| compound | system | functional | remark | initial-state O 1s core-level binding energy shift relative to the O average in the defect-free film [eV] | change in the atom's initial-state O 1s binding energy on introducing the defect [eV] |
|---|---|---|---|---|---|
| amorphous multicomponent oxide with In, Ga and Zn cations in a mole ratio of 3:1:2 | O atom (bonded to 2 In and 1 Ga; 3.53 Å from the defect) at interstitial H (charge +1; as a hydroxyl; nearest metals Ga at 2.7 Å, In at 2.8 Å, In at 2.8 Å, In at 2.8 Å and Zn at 2.9 Å) | r2SCAN | not checked against measurements; a learned potential made the glass; includes a lasting rearrangement of the glass; without the cell's charged background, about 0.2 eV higher per unit of positive charge; with the core hole its sign may differ | -0.06 | -0.14 |
| amorphous InGaZnO₄ with a low mass density of 5.53 g cm⁻³ | O atom (bonded to 2 In and 1 Ga; 3.19 Å from the defect) at an O vacancy holding one H (charge +1; as H on metal; the missing O was bonded to 2 In, 1 Ga and 1 Zn; nearest metals Ga at 1.8 Å, In at 2.2 Å, In at 2.6 Å, Zn at 3.6 Å and Zn at 3.7 Å) | r2SCAN | not checked against measurements; a learned potential made the glass; includes a lasting rearrangement of the glass; without the cell's charged background, about 0.2 eV higher per unit of positive charge; with the core hole its sign may differ | -0.05 | 0.06 |
| amorphous In-Ga oxide (In:Ga = 1:1) | O atom (bonded to 1 In and 2 Ga; 2.62 Å from the defect) at interstitial H (charge -1; as H on metal; nearest metals Ga at 1.7 Å, In at 2.0 Å, Ga at 3.3 Å, In at 3.3 Å and In at 3.4 Å) | r2SCAN | not checked against measurements; a learned potential made the glass; usually not the lowest form at this charge; without the cell's charged background, about 0.2 eV higher per unit of positive charge; with the core hole its sign may differ | 0.13 | -0.29 |
| amorphous multicomponent oxide with In, Ga and Zn cations in a mole ratio of 1:3:2 | O atom (neighbours Ga at 1.89 Å (which has 3 O), Zn at 2.02 Å (4 O), Zn at 2.04 Å (4 O), In at 2.26 Å (6 O); 2.75 Å from the defect) at interstitial H (charge -1; as H on metal; nearest metals Ga at 1.6 Å, Ga at 2.5 Å, Zn at 2.8 Å, Zn at 2.9 Å and Zn at 3.4 Å) | r2SCAN | not checked against measurements; a learned potential made the glass; usually not the lowest form at this charge; includes a lasting rearrangement of the glass; without the cell's charged background, about 0.2 eV higher per unit of positive charge; with the core hole its sign may differ | 0.06 | -0.40 |
| amorphous In-Ga-Zn oxide (In:Ga:Zn = 2:1:3) | O atom (bonded to 1 Ga and 2 Zn; 2.79 Å from the defect) at an O vacancy holding two H (charge +2; as one H on metal and a hydroxyl; the missing O was bonded to 1 In and 3 Zn; nearest metals Zn at 1.7 Å, Zn at 2.2 Å, Zn at 2.2 Å, In at 2.5 Å and Zn at 3.0 Å) | r2SCAN | not checked against measurements; a learned potential made the glass; without the cell's charged background, about 0.2 eV higher per unit of positive charge; with the core hole its sign may differ | 0.22 | -0.15 |
| amorphous indium zinc oxide with an atomic In:Zn ratio of 5:1 | O atom (bonded to 3 In; 3.81 Å from the defect) at interstitial H (charge +1; as a hydroxyl; nearest metals In at 2.5 Å, In at 2.6 Å, In at 2.7 Å, In at 2.9 Å and In at 3.0 Å) | r2SCAN | not checked against measurements; a learned potential made the glass; without the cell's charged background, about 0.2 eV higher per unit of positive charge; with the core hole its sign may differ | 0.05 | 0.16 |
| amorphous indium gallium oxide with an atomic In:Ga ratio of 1:2 | O atom (bonded to 2 In and 1 Ga; 2.37 Å from the defect) at interstitial H (charge -1; as a hydroxyl; nearest metals In at 2.6 Å, In at 2.7 Å, Ga at 2.9 Å, Ga at 3.0 Å and Ga at 3.2 Å) | r2SCAN | not checked against measurements; a learned potential made the glass; metals trap two of the electrons, and in HSE06 such forms are almost never as stable as charge +1; includes a lasting rearrangement of the glass; without the cell's charged background, about 0.2 eV higher per unit of positive charge; with the core hole its sign may differ | -0.45 | -0.27 |
| amorphous Ga-Zn oxide (Ga:Zn = 1:5) | O atom (bonded to 4 Zn; 3.33 Å from the defect) at interstitial H (charge +1; as a hydroxyl; nearest metals Zn at 2.3 Å, Zn at 2.4 Å, Zn at 2.5 Å, Zn at 2.7 Å and Zn at 3.0 Å) | r2SCAN | not checked against measurements; a learned potential made the glass; without the cell's charged background, about 0.2 eV higher per unit of positive charge; with the core hole its sign may differ | -0.06 | 0.08 |
| amorphous multicomponent oxide with In, Ga and Zn cations in a mole ratio of 10:1:1 | O atom (bonded to 3 In and 1 Ga; to 2 In and 1 Ga without the defect; 3.18 Å from the defect) at an O vacancy holding one H (charge +1; as H on metal; the missing O was bonded to 3 In; nearest metals In at 2.1 Å, In at 2.3 Å, In at 2.4 Å, In at 2.9 Å and Zn at 3.2 Å) | r2SCAN | not checked against measurements; a learned potential made the glass; without the cell's charged background, about 0.2 eV higher per unit of positive charge; with the core hole its sign may differ | 0.48 | 0.24 |
| amorphous multicomponent oxide with In, Ga and Zn cations in a mole ratio of 1:1:2 | O atom (bonded to 2 In and 2 Zn; 3.69 Å from the defect) at interstitial H (charge +1; as a hydroxyl; nearest metals Zn at 2.3 Å, In at 2.6 Å, In at 2.8 Å, Ga at 2.8 Å and Zn at 3.3 Å) | r2SCAN | not checked against measurements; a learned potential made the glass; without the cell's charged background, about 0.2 eV higher per unit of positive charge; with the core hole its sign may differ | 0.12 | 0.13 |
| amorphous multicomponent oxide with In, Ga and Zn cations in a mole ratio of 4:2:3 | O atom (bonded to 1 In, 1 Ga and 1 Zn; 3.99 Å from the defect) at interstitial H (charge +1; as a hydroxyl; nearest metals Zn at 2.5 Å, Zn at 2.5 Å, In at 2.5 Å, Ga at 2.8 Å and Ga at 2.8 Å) | r2SCAN | not checked against measurements; a learned potential made the glass; without the cell's charged background, about 0.2 eV higher per unit of positive charge; with the core hole its sign may differ | 0.12 | 0.08 |
| amorphous multicomponent oxide with In, Ga and Zn cations in a mole ratio of 2:2:1 | O atom (bonded to 2 In, 1 Ga and 1 Zn; 3.95 Å from the defect) at interstitial H (charge -1; as a hydroxyl; nearest metals In at 2.6 Å, In at 2.6 Å, In at 2.7 Å, Ga at 2.8 Å and In at 2.8 Å) | r2SCAN | not checked against measurements; a learned potential made the glass; it may ionize in a larger cell; metals trap two of the electrons, and in HSE06 such forms are almost never as stable as charge +1; without the cell's charged background, about 0.2 eV higher per unit of positive charge; with the core hole its sign may differ | 0.35 | 0.03 |